First-principles data

r²SCAN+rVV10 run on Mg3CdTe4 [P-43m, #215], tellurium-site carbon (C_Te), an ordered alloy (remark: this charge state isn't settled) finished: distance from the C atom to its nearest neighbour, Te (charge +2) = 2.07 Å, displacement of the C atom from the lattice site (charge +2) = 1.20 Å, distance from the C atom to its nearest neighbour, Te (charge +1) = 2.18 Å, displacement of the C atom from the lattice site (charge +1) = 1.33 Å, distance from the C atom to its nearest neighbour, Mg (charge 0) = 2.29 Å, displacement of the C atom from the lattice site (charge 0) = 0.06 Å
G0W0@ωB97X-D3(BJ)//ωB97X-D3(BJ) run on gaseous CoCl2Br, name: bromodichlorocobalt (remark: not checked against measurements) finished: binding energy of occupied level 13 (counted from the highest, with levels of like energy grouped) = 13.1 eV, binding energy of occupied level 14 (counted from the highest, with levels of like energy grouped) = 13.2 eV, binding energy of occupied level 15 (counted from the highest, with levels of like energy grouped) = 13.5 eV, binding energy of occupied level 16 (counted from the highest, with levels of like energy grouped) = 14.0 eV, binding energy of occupied level 17 (counted from the highest, with levels of like energy grouped) = 14.2 eV, binding energy of occupied level 18 (counted from the highest, with levels of like energy grouped) = 15.7 eV
binary-encounter-Bethe (BEB) theory on Hartree-Fock orbitals with an ωB97M-V threshold run on gaseous Hf(NMe2)3(SMe), name: tris(dimethylamido)(methanethiolato)hafnium (remark: not checked against measurements) finished: electron-impact ionization rate coefficient (Maxwellian electrons, kT = 2 eV) = 1.3e-15 m³/s, electron-impact ionization rate coefficient (Maxwellian electrons, kT = 3 eV) = 8.4e-15 m³/s, electron-impact ionization rate coefficient (Maxwellian electrons, kT = 5 eV) = 4.9e-14 m³/s, electron-impact ionization rate coefficient (Maxwellian electrons, kT = 10 eV) = 2.4e-13 m³/s
HSE06 run on BN [F-43m], Si on B's site next to a vacancy of B, charge +1, spin 3/2, about Cs symmetry, nucleus: N with 3 B at 1.52 to 1.53 Å, 2.85 Å from the atom with the most spin, mean of 2 alike finished: principal ¹⁴N hyperfine value (smallest in size) = 3.24 MHz, principal ¹⁴N hyperfine value (middle in size) = 3.28 MHz, principal ¹⁴N hyperfine value (largest in size) = 39.8 MHz, core-polarization part of the isotropic ¹⁴N hyperfine coupling = -12.2 MHz
LAK on r²SCAN geometries run on InN (P63mc) with Ge on 2.78% of the In sites (8.9×10²⁰ cm⁻³), periodic array of neutral dopants, at the undoped r2SCAN lattice, no spin-orbit coupling (remark: the same calculation in HSE06 missed its lab check) finished: optical effective mass along c (undoped host with as many electrons in rigid bands) = 0.391 m_e, optical effective mass perpendicular to c (undoped host with as many electrons in rigid bands) = 0.425 m_e
CCSD(T) with a fixed core hole on r²SCAN+rVV10 geometries run on gaseous ethylene glycol, O atom (bonded to H and C; O-C 1.42 Å), isolated molecule finished: core-level O 1s binding-energy shift (relative to O bonded to 2 H in gaseous H2O) = -1.18 eV
r2SCAN run on interstitial Si near the interface of HfO2/SiO2 on Si(001), 2.6 Å into the amorphous SiO2 from interface 1, the upper (001) face of Si against SiO2, bonded to 2 O at charge +2, bonded to 1 O + 2 Si at charge -2 (remark: one site in one model; shallow levels aren't counted; includes a wider rearrangement of the stack; the defect moves or rebonds away from this site) finished: stable charge across the gap of Si = 0.00 e
r²SCAN+rVV10 run on Hf0.5Zr0.5O2 + 6.25 at.% Al + 3.12 at.% W (cation basis), orthorhombic Pbca, antipolar, stress-free, one quasi-random Zr15Hf14Al2WO64 cell finished: volume per cation site = 32.75 Å³
r2SCAN run on hexagonal La2O3, lanthanum-site vanadium, net spin 1 μB at charge +1 and 2 μB at charge 0 finished: mass-weighted displacement ΔQ between the charge states (+1/0) = 2.37 amu^½ Å, largest displacement of an atom between the charge states (+1/0) = 0.14 Å
harmonic transition-state theory on rev-vdW-DF2 run on Mo–ring bond cleavage in adsorbed Mo(cyclo[C(CH2CH2)CHCHCHCH]) on Mo(110), giving Mo* and cyclo[C(CH2CH2)CHCHCHCH]* (remark: this method missed its lab check on barriers; the barrier may be far too high, as the path may not begin at the reactant's lowest pose) finished: log10 of the backward rate constant in s⁻¹ (300 °C, per site at unit coverages) = 7.1
HSE06 on r²SCAN+rVV10 geometries run on AlN (wurtzite), Ca content 16.7% and Si content 16.7% of cation sites, (0001) film at +2% biaxial strain, one quasi-random Al32Ca8Si8N48 cell, lowest unconstrained path found for polarization reversal in 48 formula units (remark: not checked against measurements) finished: switching barrier = 66.5 meV per formula unit
optB86b-vdW on r²SCAN geometries run on RuSi [Pm-3m, #221], interstitial vanadium diffusion (remark: not checked against measurements) finished: energy of the true interstitial above the lowest form, where it takes a host atom's site = 0.08 eV
r2SCAN run on TiSi2 [Cmcm], free-standing 4.96 nm thick (010) film, 36 atomic layers, both faces Si-terminated and cut 1.99 Å above the next Ti layer, 300 K, current along [100], by projection on atomic spheres finished: share of the ballistic conductance (layer 7 from the top, Ti) = 5.6 %, share of the ballistic conductance (layer 8 from the top, Si) = 0.4 %, share of the ballistic conductance (layer 9 from the top, Si) = 0.5 %, share of the ballistic conductance (layer 10 from the top, Ti) = 4.7 %, share of the ballistic conductance (layer 11 from the top, Si) = 1.0 %, share of the ballistic conductance (layer 12 from the top, Ti) = 5.0 %
r²SCAN-D4/SMD//B3LYP-D4 run on cleavage of the Al–P bond by aqueous OH⁻ in the Al(OH)2(H2O)-PH2 cluster model of AlP, 3 further explicit waters, etchant at 1 mol/L, hydrolysis (remark: this method missed its lab check; in ωB97M-V/SMD it lies below a neighboring minimum, so is no barrier from that side; includes the metal's uptake of water; the metal may hold too few waters) finished: Gibbs energy of the second transition state relative to the separated reactants (H transfer, 25 °C) = -75.0 kJ/mol
r²SCAN on r²SCAN+rVV10 geometries run on vitreous GeSe, reaction Ge-Ge + HCl → Ge-Cl + H-Ge of one molecule with one Ge-Ge bond, at one 2.58 Å bond picked for a low transition state, with the attacked Ge bonded to 3 Se and 1 Ge, and the leaving Ge to 1 Se and 2 Ge at angles of 93° and 97° to the bond (remark: barely checked against measurements; a learned potential made the glass; probably about 0.2 eV too low, to judge by coupled cluster on molecules; the attacked bond doesn't fully break) finished: transition-state energy (relative to the free gas and the empty glass) = 1.12 eV, activation barrier (from the molecule's lowest state beside the bond) = 0.51 eV
r2SCAN run on Ti atom inserted into amorphous HfO2, mean over cells' lowest sites (remark: not checked against measurements; a learned potential made the glass) finished: transition level above valence band (+4/+3) = 2.77 eV
RPBE//rev-vdW-DF2 run on elementary step SiH4* → SiH3* + H* on the Si termination of Mo3Si(110) at 17.7 nm⁻² O precoverage, 1.35 nm² cell (remark: the layer has a lower arrangement that the search missed; the surface itself rearranges; the layer rearranges into a lower form than its reference; may include a further rebuilding of the surface; a reactant or product has no intact minimum) finished: energy of the transition state relative to the gas-phase reactant = 2.23 eV, energy of the transition state less that on the clean surface, both relative to the gas = 2.86 eV
HSE06 (partly with r²SCAN force constants) + T-matrix and Boltzmann transport run on ZnO, zinc-site gold (Au_Zn), charge +1, Au relaxed off the site, no free-carrier scattering, 1e20 defects/cm³, averaged over directions (remark: the same calculation in r2SCAN missed its lab check on dopants that give free carriers; the defect's scattering is probably a little low) finished: lattice thermal conductivity at 200 K = 39.4 W/(m K), lattice thermal conductivity at 400 K = 21.7 W/(m K), lattice thermal conductivity at 600 K = 14.9 W/(m K)
r2SCAN run on rhombohedral LaAlO3, oxygen-site nitrogen complexed with aluminum-site silicon (N_O–Si_Al), charge 0, C1 symmetry, atom: the defect's Si, with 1 N and 5 O as neighbours finished: on-site force constant (stiffest axis, with all other atoms held) = 26.8 eV/Å², on-site force constant (middle axis, with all other atoms held) = 21.0 eV/Å², on-site force constant (softest axis, with all other atoms held) = 20.7 eV/Å²
HSE06 run on AlN, aluminum-site germanium complexed with aluminum-site hafnium (Ge_Al–Hf_Al), charge +1, spin 1/2, about C1 symmetry, nucleus: N with 2 Al at 1.87 to 1.88 Å, 1 Ge at 1.94 Å and 1 Hf at 2.05 Å, 1.94 Å from the atom with the most spin (remark: this charge is never the stable one) finished: isotropic ¹⁴N hyperfine coupling a = 35.2 MHz, axial ¹⁴N hyperfine coupling b (A∥ = a + 2b) = 5.45 MHz, net spin on the atom (in its Voronoi cell) = 0.116 electrons, net s spin on the atom (in its PAW sphere) = 0.012 electrons, net p spin on the atom (in its PAW sphere) = 0.066 electrons
transition-state theory on PBEsol run on W monomer on Cu(111) with a quarter of the first-layer atoms replaced by Ru (remark: not checked against measurements; the adatom is metastable, as it's lower once it enters or rearranges the surface; the added element's arrangement is assumed; the prefactor is assumed, and may be tenfold off) finished: rate per path of exchange with a surface atom (25 °C) = 0.00023 s⁻¹, rate per path of exchange with a surface atom (100 °C) = 0.58 s⁻¹, rate per path of exchange with a surface atom (250 °C) = 4700 s⁻¹, rate per path of exchange with a surface atom (400 °C) = 740000 s⁻¹
transition-state theory on rev-vdW-DF2//r²SCAN+rVV10 run on otherwise adsorbate-free Si(001)-(2×1), reaction SiH3* → SiH2* + H* (decomposition of an adsorbed fragment; the group's H moves to a surface Si atom that is three or more bonds from its site, and its Si atom bonds to a surface Si atom that is two bonds from its site) at the two atoms of one dimer (Si-SiH3 and Si-H), 2.36 nm² cell (remark: r2SCAN+rVV10 missed its lab check on barriers; a bare dimer is flat rather than buckled in some state; a spin crossing wasn't calculated) finished: log10 of the rate constant of crossing the barrier in s⁻¹ (400 °C) = 5.6, log10 of the rate constant of crossing the barrier in s⁻¹ (600 °C) = 7.2, log10 of the rate constant of crossing the barrier in s⁻¹ (800 °C) = 8.2
transition-state theory with Eckart tunneling on CCSD(T)//ωB97X-D3(BJ) run on the gas-phase ligand exchange SnH3Cl + BH3 → SnH4 + BH2Cl (remark: not checked against measurements; overstated, as the saddle lies below the reactants; its basis overbinds saddles with such heavy atoms, so the barrier is probably too low) finished: log10 of the rate constant in cm³ molecule⁻¹ s⁻¹ (100 °C, high-pressure limit) = -14.5, log10 of the rate constant in cm³ molecule⁻¹ s⁻¹ (200 °C, high-pressure limit) = -14.1, log10 of the rate constant in cm³ molecule⁻¹ s⁻¹ (300 °C, high-pressure limit) = -13.9, log10 of the rate constant in cm³ molecule⁻¹ s⁻¹ (400 °C, high-pressure limit) = -13.7
r²SCAN on r²SCAN+rVV10 geometries run on hydroxylated m-HfO2(-111) with 2.3 terminal OH, 2.3 bridging OH and 2.3 H2O per nm², C atom (bonded to H and 2 C; one of 3 alike) of intact adsorbed pyridine, coverage 0.76 per nm² finished: Bader charge of C (ground state) = 0.01 e, Bader charge of C (with the core hole, counting its charge) = -1.24 e, adsorbate's gain of Bader electrons with the core hole (which overstates the charge transfer) = 0.13, range of the initial-state C 1s shifts over the like atoms (highest less lowest) = 0.36 eV
r2SCAN run on α-quartz SiO2 [P3221], C on Si's site next to interstitial Cu, charge 0, C1 symmetry finished: mean distance from C to 2 O neighbours (for the defect's C) = 1.286 Å, net spin moment = 1 μB
r²SCAN-D4//ωB97X-D3(BJ) run on the gas-phase protolysis InH(CH3)2 + H2 → InH2(CH3) + CH4 finished: reaction enthalpy at 298 K = -36.7 kJ/mol
PBEsol ΔSCF on HSE06+D3(BJ) geometries run on a-Al2O3/1L-WSe2 heterostructure, O atom (bonded to 2 H at 1.00 to 1.01 Å and 1 Al at 1.99 Å; 2.3 Å from the defect's centre; 1.0 Å into the amorphous Al2O3 from the interface) at an O dangling bond (backed by one Al) (charge -1; 1.4 Å into the amorphous Al2O3 from the interface) in a stack (remark: atoms' shifts narrowly missed their lab check; one small model of the interface; includes a wider rearrangement of the stack; a bond of the stack has broken) finished: core-level O 1s binding-energy shift (relative to the mean line inside the amorphous Al2O3 without the defect) = 0.43 eV, initial-state part of the O 1s shift (relative to the mean line inside the amorphous Al2O3 without the defect) = 0.32 eV, final-state (screening) part of the O 1s shift (relative to the mean line inside the amorphous Al2O3 without the defect) = 0.11 eV
DD-PBE0 on HSE06 geometries run on HfZrO4 [Pc, #7], oxygen-site carbon complexed with hafnium-site tungsten (C_O–W_Hf), polar orthorhombic phase, Hf and Zr in alternate (001) planes, charge +1, spin 1/2, on the O site with 2 Hf and 1 Zr at a mean 2.11 Å, about C1 symmetry, nucleus: Zr with 6 O at 2.03 to 2.26 Å and 1 C at 2.36 Å, 2.36 Å from the atom with the most spin (remark: hardly checked against measurements for such a metal; this charge is never the stable one; the isotropic part is numerically unsure by about 3 MHz; the isotropic part lacks core polarization) finished: isotropic ⁹¹Zr hyperfine coupling a = 3.66 MHz
r2SCAN run on amorphous GaZnO_x (Ga/Zn = 1/5), O atom (bonded to 1 Ga and 2 Zn; 2.62 Å from the defect) at an O vacancy holding one H (charge +1; as H on metal; the missing O was bonded to 1 Ga and 3 Zn; nearest metals Zn at 1.9 Å, Ga at 2.0 Å, Zn at 2.0 Å, Zn at 2.4 Å and Zn at 3.1 Å) (remark: not checked against measurements; a learned potential made the glass; without the cell's charged background, about 0.2 eV higher per unit of positive charge; with the core hole its sign may differ) finished: initial-state O 1s binding-energy shift (relative to its element's mean in the defect-free film) = -0.42 eV, initial-state O 1s binding-energy shift (relative to the same atom without the defect) = -0.20 eV
r2SCAN run on α-Al2O3 [R-3c], W on Al's site, net spin 0 μB at charge -3 and 1 μB at charge -4 (remark: one charge is never the lowest (negative U); an unsure charge correction; a lower state was found) finished: mass-weighted displacement ΔQ between the charge states (-3/-4) = 9.64 amu^½ Å, largest displacement of an atom between the charge states (-3/-4) = 1.27 Å
r²SCAN ΔSCF on HSE06 geometries run on SiO2 on Si0.75Ge0.25(001) strained to Si, Si atom (bonded to 1 H at 1.48 Å, 2 O at 1.63 to 1.64 Å and 1 Si at 2.36 Å; bonded to the added H; 0.1 Å into the Si0.75Ge0.25 from the interface) at interstitial H (charge 0; spin moment 1 μB; 0.9 Å into the amorphous SiO2 from the interface) in a stack (remark: atoms' shifts narrowly missed their lab check; one small model of the interface; the alloy is an ordered stand-in; the mean of any spin-split line; the frozen core made Si's shifts 12% too large in test molecules) finished: core-level Si 2p binding-energy shift (relative to the mean line inside the Si0.75Ge0.25 without the defect) = 2.09 eV
PBEsol ΔSCF on r²SCAN+rVV10 geometries run on pristine MgO (100) facet, C atom (bonded to 3 F and C; C-F 1.33 to 1.37 Å, C-C 1.53 Å) of intact adsorbed hexafluoroacetylacetone (enol), coverage 0.71 per nm² (remark: its lab check passed, but had no case like this; at best metastable, as a reacted form is lower; a bond of the surface opens; less sure, as electrons probably drifted into a level that the hole pulls down) finished: core-level C 1s binding energy (from the vacuum level of the adsorbate-free surface, calibrated to one measured line) = 296.35 eV